{"compound": "trigonal CdHgTe3Zn", "space_group": "P3m1", "system": "(11-20) face, 4.5 Å slab", "method": "MACE-MPA-0 (machine-learned potential)", "surface energy σ [J m-2]": 0.11}
{"compound": "orthorhombic AsMo2P", "space_group": "Pmn21", "system": "(100) face, 5.0 Å slab", "method": "GGA-PBE", "surface energy σ [J m-2]": 1.65}
{"compound": "Ge3Si2C", "space_group": "Imm2", "system": "(100) surface, 7.2 Å film", "method": "GGA-PBE", "remark": "doubtful: it includes the strain energy of another functional's geometry", "surface energy σ [J m-2]": 0.82}
{"compound": "SnGeSeTe", "space_group": "R3m", "system": "(11-20) surface, 4.2 Å film", "method": "PET-MAD-S 1.6 (machine-learned potential)", "surface energy σ [J m-2]": 0.22}
{"compound": "orthorhombic HfSi4Ta", "space_group": "Pmma", "system": "(100) face, 3.6 Å slab", "method": "DFT-LDA", "surface energy σ [J m-2]": 1.86}
{"compound": "monoclinic AlCuNi", "space_group": "Cm", "system": "(010) face, 8.2 Å slab", "method": "EAM (force field)", "surface energy σ [J m-2]": 1.56}
{"compound": "tetragonal NbRu2Ti", "space_group": "P4/mmm", "system": "(110) face, 6.5 Å slab", "method": "DFT-LDA", "remark": "doubtful: it includes the strain energy of another functional's geometry", "surface energy σ [J m-2]": 2.73}
{"compound": "rhombohedral B3InP2Sb2", "space_group": "R3m", "system": "(11-20) face, 5.6 Å slab", "method": "GGA-PBE", "surface energy σ [J m-2]": 0.67}
{"compound": "Cd6Te5Se", "space_group": "P31m", "system": "(10-10) surface, 20.8 Å film", "method": "Stillinger-Weber (force field)", "surface energy σ [J m-2]": 0.60}
{"compound": "orthorhombic As5GaIn4", "space_group": "Imm2", "system": "(100) face, 6.5 Å slab", "method": "GGA-PBE", "surface energy σ [J m-2]": 0.49}
{"compound": "triclinic MgSi", "space_group": "P-1", "system": "(010) face, 11.5 Å slab", "method": "SevenNet-l3i5 (machine-learned potential)", "surface energy σ [J m-2]": 0.46}
{"compound": "orthorhombic CGeSi4", "space_group": "Imm2", "system": "(010) face, 7.3 Å slab", "method": "DFT-LDA", "surface energy σ [J m-2]": 1.41}
{"compound": "monoclinic MoNb", "space_group": "P2/m", "system": "(100) face, 9.3 Å slab", "method": "WC", "remark": "doubtful: it includes the strain energy of another functional's geometry", "surface energy σ [J m-2]": 3.03}
{"compound": "orthorhombic PdSSe", "space_group": "Pca21", "system": "(010) face, 17.6 Å slab", "method": "GGA-PBEsol", "surface energy σ [J m-2]": 0.58}
{"compound": "ferroelectric lithium niobate", "system": "(11-20) face, 10.3 Å slab", "method": "revTPSS", "remark": "doubtful: it includes the strain energy of another functional's geometry", "surface energy σ [J m-2]": 1.01}
{"compound": "orthorhombic Ge2HfPt", "space_group": "Pmn21", "system": "(100) face, 5.7 Å slab", "method": "r2SCAN+SOC", "remark": "doubtful: it includes the strain energy of another functional's geometry", "surface energy σ [J m-2]": 1.46}
{"compound": "rhombohedral KBiS2 (potassium bismuth sulfide)", "space_group": "R-3m", "system": "(10-10) face, 4.8 Å slab", "method": "PET-OMat-S (machine-learned potential)", "surface energy σ [J m-2]": 0.34}
{"compound": "beta-AlGaO3", "space_group": "C2/m", "system": "(100) face, 5.9 Å slab", "method": "GGA-PBE", "surface energy σ [J m-2]": 0.58}
{"compound": "zinc-blende cadmium telluride", "space_group": "F-43m", "system": "(110) face, 13.8 Å slab", "method": "GGA-PBEsol", "surface energy σ [J m-2]": 0.28}
{"compound": "rhombohedral Mo3W", "space_group": "R-3m", "system": "(0001) face, 5.5 Å slab", "method": "GGA-PBEsol", "remark": "doubtful: it includes the strain energy of another functional's geometry", "surface energy σ [J m-2]": 3.48}
{"compound": "theta-alumina", "space_group": "C2/m", "system": "(001) face, 5.5 Å slab", "method": "MACE-MPA-0+D3(BJ) (machine-learned potential)", "surface energy σ [J m-2]": 1.23, "experiment": "Al2O3 (phase not stated): mean surface energy 0.905 J/m² (polycrystal)"}
{"compound": "rhombohedral CIn2O", "space_group": "R3m", "system": "(11-20) face, 3.7 Å slab", "method": "SevenNet-l3i5 (machine-learned potential)", "surface energy σ [J m-2]": 0.87}
{"compound": "ZrTiGeSi3", "space_group": "C2", "system": "(100) surface, 8.6 Å film", "method": "PET-MAD-S 1.6 (machine-learned potential)", "surface energy σ [J m-2]": 1.46}
{"compound": "tetragonal Ag2As2Sr", "space_group": "P4/nmm", "system": "(100) face, 6.6 Å slab", "method": "revPBE+D3(BJ)", "surface energy σ [J m-2]": 1.20}